Simulation summary

We ran rev-vdW-DF2 on 2H-WTe₂ and found that its formation energy is -0.1 eV/atom. In experiments on WTe2 (Pmn21), the formation enthalpy is -38 kJ/mol (single crystal, 298.15 K, fluorine combustion calorimetry). When Tb₂FeCo₂ [Immm, No. 71] is calculated with r²SCAN, the formation energy is -0.1 eV/atom.